## reaction Ni(CH2CHCH2)(Cp)* → Ni(Cp)* + CH2CHCH2* on Al/Ni-terminated NiAl(110) precovered with 12.8 Al per nm², lateral cell area: 0.94 nm²
harmonic transition-state theory on rev-vdW-DF2 results
remark: this method missed its lab check on clean surfaces' barriers; the barrier may be far too high, as the path may not begin at the reactant's lowest pose; the surface itself rearranges; may be too fast, as any rise to the separated fragments isn't counted
log10 of the reactive sticking probability at 300 °C: -1.3

## reaction Ti(N(CH3)2)2Cl2* → Ti(N(CH3)2)2Cl* + Cl* on Al-terminated γ-TiAl(110) precovered with 7.3 CH3 per nm², lateral cell area: 1.37 nm²
harmonic transition-state theory on optB88-vdW//rev-vdW-DF2 results
remark: the same calculation in rev-vdW-DF2 missed its lab check on clean surfaces' barriers; the barrier may be far too high, as the path may not begin at the reactant's lowest pose; the surface itself rearranges; counts from the reactant's rearranged layer; any barrier to entering the layer is left out; may be too fast, as any rise to the separated fragments isn't counted
log10 of the reactive sticking probability at 300 °C, assuming no blocking by the layer: -8.3

## Rh(hfac)(CO)2* → Rh(hfac)(CO)* + CO* on Rh(111) with 10.2 Si atoms nm⁻² preadsorbed, 1.57 nm² cell, hfac: hexafluoroacetylacetonate
harmonic transition-state theory on optB88-vdW//rev-vdW-DF2 results
remark: the same calculation in rev-vdW-DF2 missed its lab check on clean surfaces' barriers; the barrier may be too high, as the path starts above the reactants' lowest state; may be too fast, as any rise to the separated fragments isn't counted
log10 of the reactive sticking probability at 300 °C: 0.0

## the reaction Mo((CH3)3CN)2Cl2* → Mo(CH3C(CH2)(CH3)N)((CH3)3CN)Cl2* + H* on Mo(110) precovered with 2.3 (CH3)3CN per nm², 1.75 nm² cell
harmonic transition-state theory on RPBE//rev-vdW-DF2 results
remark: may be too fast, as any rise to the separated fragments isn't counted
log10 of the reactive sticking probability at 300 °C, assuming no blocking by the layer: -30.2